r2SCAN on HSE06 geometries run on C (space group Fd-3m), defect pair of a lattice vacancy and Mg on a lattice site, spin-3/2 defect with charge -1, near-C_2h configuration (remark: such values missed their lab check; the ground state is unsure; not corrected for spin contamination; values under 150 MHz may be the supercell's) finished: DSS = 568 MHz, absolute value of the rhombic ZFS parameter E (spin-spin part) = 1 MHz
HSE run on zinc-blende GaP (space group F-43m), Si on Ga's site next to a vacancy of Ga, charge 0, spin 1, about Cs symmetry (remark: such values missed their lab check; not corrected for spin contamination) finished: DSS = -1007 MHz, absolute value of the rhombic ZFS parameter E (spin-spin part) = 176 MHz
HSE run on sapphire (Al2O3), defect pair of a Ga-for-Al substitution and a C-for-O substitution, Q = 0, S = 1, ~C1 (remark: such values missed their lab check; not corrected for spin contamination; values under 150 MHz may be the supercell's) finished: DSS = 21035 MHz, absolute value of the rhombic ZFS parameter E (spin-spin part) = 148 MHz
r2SCAN on HSE06 geometries run on zircon-type ZrSiO4, N-for-O substitution, Q = +3, S = 1, ~C1 (remark: such values missed their lab check; this charge is never the stable one; a lower, rearranged state exists; not corrected for spin contamination) finished: DSS = 46179 MHz, absolute value of the rhombic ZFS parameter E (spin-spin part) = 312 MHz
DD-PBE0 on HSE06 geometries run on alpha-quartz GeO2, defect pair of an Y-for-Ge substitution and a N-for-O substitution, Q = 0, S = 1, ~C1 (remark: such values missed their lab check; not corrected for spin contamination; values under 150 MHz may be the supercell's) finished: DSS = 52628 MHz, absolute value of the rhombic ZFS parameter E (spin-spin part) = 75 MHz